Simulation summary

- MgZn<sub>7</sub>Se<sub>8</sub> (No. 216), substitutional iron impurity at the zinc site, ordered alloy, 24g site, 4 Se neighbours at a mean 2.46 Å: HSE06 shortest Fe–Se bond length, q = +1 2.41 Å, Fe off-site displacement, q = +1 0.01 Å, shortest Fe–Se bond length, q = 0 2.47 Å, Fe off-site displacement, q = 0 0.01 Å
- rhombohedral InSe, iron interstitial defect: HSE06 shortest Fe–Se bond length, q = +2 2.66 Å, shortest Fe–Se bond length, q = +1 2.62 Å
- MgZnSe<sub>2</sub> (No. 115), iron interstitial defect, chemically ordered alloy: DD-RSH-CAM shortest Fe–Se bond length, q = +2 2.51 Å, shortest Fe–Se bond length, q = +1 2.40 Å